Simulation summary

Within WC, MnW<sub>2</sub>Ti (space group F-43m, #216) is found to have an average DOS within approximately ±0.4 eV of the Fermi level of 0.664 states/eV per atom.
AuMoTi<sub>2</sub> (space group P4/mmm, #123) was studied in MGGAC, where its average DOS within approximately ±0.4 eV of the Fermi level equals 0.809 states/eV per atom.
The point defect N<sub>i</sub><sup>0</sup> in AlPt<sub>3</sub>Y<sub>2</sub>Si<sub>4</sub> (space group P-4m2, #115) (30 atoms per supercell) was studied in optB88-vdW, where its average DOS within approximately ±0.4 eV of the Fermi level equals 0.318 states/eV per atom.
The point defect Si<sub>Ge</sub> in TaLaGe (space group P4/nmm, #129) (1 of 8 replaced) was studied in r2SCAN+SOC, where its average DOS within approximately ±0.4 eV of the Fermi level equals 0.694 states/eV per atom.
The point defect V<sub>Fe</sub><sup>0</sup> in AlFeSi (space group I4mm, #107) (27 atoms per supercell) was studied in r²SCAN, where its average DOS within approximately ±0.4 eV of the Fermi level equals 0.197 states/eV per atom, its near-E<sub>F</sub> spin polarization equals 66.36 %, its total spin magnetic moment of the cell equals 7.001 μB and its largest atomic spin magnetic moment equals 1.301 μB.
A neutral Pt-on-Ni antisite in Pt2NiCu5 (space group Pbam) (32-atom cell) was studied in GGA-PBEsol, where its average DOS within approximately ±0.4 eV of the Fermi level equals 0.743 states/eV per atom.
The point defect Zr<sub>Ge</sub><sup>0</sup> in TiZrGeSi<sub>3</sub> (space group C222<sub>1</sub>, #20) (36 atoms per supercell) was studied in r2SCAN+rVV10, where its average DOS within approximately ±0.4 eV of the Fermi level equals 0.390 states/eV per atom.
Within r2SCAN+D3(BJ), P substituting for S in YPd3S4 (space group Pm-3n) (1 in 16) is found to have an average DOS within approximately ±0.4 eV of the Fermi level of 0.259 states/eV per atom.
Within r²SCAN, the point defect Ag<sub>Rh</sub> in Rh<sub>3</sub>Ca<sub>2</sub>As (space group R-3m, #166) (1 of 12 replaced) is found to have an average DOS within approximately ±0.4 eV of the Fermi level of 0.463 states/eV per atom.
The point defect S<sub>F</sub> in CrAgTeF<sub>2</sub> (space group P2/m, #10) (1 of 12 replaced) was studied in GGA-PBEsol, where its average DOS within approximately ±0.4 eV of the Fermi level equals 0.279 states/eV per atom, its near-E<sub>F</sub> spin polarization equals 55.03 %, its total spin magnetic moment of the cell equals 19.56 μB and its largest atomic spin magnetic moment equals 2.786 μB.
The point defect Zn<sub>Si</sub> (5-fold site) in Ir<sub>2</sub>YSi<sub>2</sub> (space group P4/nmm, #129) (dopant: Zn, 25%) was studied in vdW-DF, where its average DOS within approximately ±0.4 eV of the Fermi level equals 0.531 states/eV per atom.
MoTi<sub>4</sub>Si<sub>3</sub> (space group Cmmm, #65) was studied in optPBE-vdW, where its average DOS within approximately ±0.4 eV of the Fermi level equals 0.804 states/eV per atom.
The point defect Sb<sub>Si</sub> (site 1 of 2) in Ti<sub>2</sub>Si<sub>3</sub> (space group Fmmm, #69) (1 of 18 replaced) was studied in optB88-vdW, where its average DOS within approximately ±0.4 eV of the Fermi level equals 0.417 states/eV per atom.
A neutral Pd-on-Pt antisite in Pt2Pd7 (space group P-62m) (27-atom cell) was studied in r²SCAN, where its average DOS within approximately ±0.4 eV of the Fermi level equals 1.688 states/eV per atom.
The point defect Ir<sub>i</sub><sup>0</sup> in Al<sub>5</sub>Ir (space group I4/mcm, #140) (48 atoms per supercell) was studied in rev-vdW-DF2, where its average DOS within approximately ±0.4 eV of the Fermi level equals 0.282 states/eV per atom.
Within r²SCAN, the point defect V<sub>Co</sub><sup>0</sup> (site 2 of 2) in Co<sub>8</sub>MoW<sub>2</sub>Nb (space group P-4m2, #115) (24 atoms per supercell) is found to have an average DOS within approximately ±0.4 eV of the Fermi level of 1.052 states/eV per atom, a near-E<sub>F</sub> spin polarization of -23.98 %, a total spin magnetic moment of the cell of 29.22 μB and a largest atomic spin magnetic moment of 1.893 μB.
Within GGA-PBEsol, the point defect Zn<sub>Sn</sub> in SnIrLa (space group P31m, #157) (1 of 9 replaced) is found to have an average DOS within approximately ±0.4 eV of the Fermi level of 0.613 states/eV per atom.
RhOsSrBaO<sub>6</sub> (space group R3, #146) was studied in r²SCAN, where its average DOS within approximately ±0.4 eV of the Fermi level equals 0.132 states/eV per atom, its near-E<sub>F</sub> spin polarization equals 37.18 %, its largest atomic spin magnetic moment equals 1.894 μB and its enthalpy of mixing ΔH<sub>mix</sub> from the R-3 end members Sr<sub>2</sub>OsRhO<sub>6</sub> and Ba<sub>2</sub>OsRhO<sub>6</sub> equals 10.54 meV per atom.
Within r²SCAN, a substitutional vanadium impurity at the Mn site in Cu<sub>2</sub>NiMn (space group I4/mmm, #139) (1 of 9 replaced) is found to have an average DOS within approximately ±0.4 eV of the Fermi level of 0.459 states/eV per atom, a near-E<sub>F</sub> spin polarization of 0.11 %, a total spin magnetic moment of the cell of 35.62 μB and a largest atomic spin magnetic moment of 3.838 μB.
Within LDA, the point defect V<sub>Mo</sub><sup>0</sup> in Mo<sub>2</sub>C (dimolybdenum carbide) (space group Pnnm, #58) (24 atoms per supercell) (remark: doubtful: the average over energy may be far from the value at the Fermi level itself, and can even change the other way) is found to have an average DOS within approximately ±0.4 eV of the Fermi level of 0.573 states/eV per atom.
CuSnZnMnSe4 (space group C2) was studied in HSE, where its average DOS within approximately ±0.4 eV of the Fermi level equals 0.133 states/eV per atom, its near-E<sub>F</sub> spin polarization equals -29.23 % and its largest atomic spin magnetic moment equals 4.498 μB.
Within WC, the point defect Ga<sub>Sn</sub><sup>0</sup> in SnGa<sub>2</sub>La<sub>5</sub> (space group I4/mcm, #140) (32 atoms per supercell) is found to have an average DOS within approximately ±0.4 eV of the Fermi level of 1.200 states/eV per atom.
Within mBEEF, In substituting for Y in Y2BiO2 (space group I4/mmm) (1 in 10) is found to have an average DOS within approximately ±0.4 eV of the Fermi level of 0.129 states/eV per atom.
Sn<sub>2</sub>AuRh (space group P-3m1, #164) was studied in GGA-PBEsol, where its average DOS within approximately ±0.4 eV of the Fermi level equals 0.459 states/eV per atom.
The point defect Mg<sub>Ir</sub> in A15 IrTi<sub>3</sub> (space group Pm-3n, #223) (dopant: Mg, 12.5%) was studied in HSE12s, where its average DOS within approximately ±0.4 eV of the Fermi level equals 0.939 states/eV per atom.
Within HSE, a neutral Ca-on-La antisite in CaLa4Se5 (space group I4/m) (30-atom cell) is found to have an average DOS within approximately ±0.4 eV of the Fermi level of 0.368 states/eV per atom.
Within r²SCAN, Zn at the Ga position (Zn_Ga) in AuCu2GaTe4 (space group I-42m) (sublattice concentration 1/4) is found to have an average DOS within approximately ±0.4 eV of the Fermi level of 0.547 states/eV per atom.
Within HSE, the point defect Pt<sub>Y</sub> in CrB-type yttrium monosilicide (space group Cmcm, #63) (dopant: Pt, 12.5%) is found to have an average DOS within approximately ±0.4 eV of the Fermi level of 0.389 states/eV per atom.
Within LDA, the point defect Sb<sub>P</sub> (site 3 of 5) in Mo<sub>8</sub>P<sub>5</sub> (space group Pm, #6) (1 of 10 replaced) is found to have an average DOS within approximately ±0.4 eV of the Fermi level of 0.625 states/eV per atom.
Cd substituting for Ag in Zr4Ag (space group I4/mmm) (1 in 5) was studied in GGA-PBEsol, where its average DOS within approximately ±0.4 eV of the Fermi level equals 0.955 states/eV per atom.
B substituting for Si (site 1 of 2) in MoSi7C8 (space group I-4m2) (1 in 14) was studied in r2SCAN+D3(BJ)-ATM, where its average DOS within approximately ±0.4 eV of the Fermi level equals 0.086 states/eV per atom, its near-E<sub>F</sub> spin polarization equals 92.54 %, its total spin magnetic moment of the cell equals 3 μB and its largest atomic spin magnetic moment equals 0.831 μB.
Pd<sub>3</sub>CrTi<sub>4</sub> (space group P4/mmm, #123) was studied in GGA-PBEsol, where its average DOS within approximately ±0.4 eV of the Fermi level equals 1.087 states/eV per atom.